DFT results

At the HSE06@PBE level, fluorite-type SrCl2 (Fm-3m) (under biaxial strain of -3% in the (001) plane) shows a computed minimum direct energy gap of 6.667 eV. Experiment gives unstrained SrCl2 (Fm-3m) a band gap of 7.5 eV.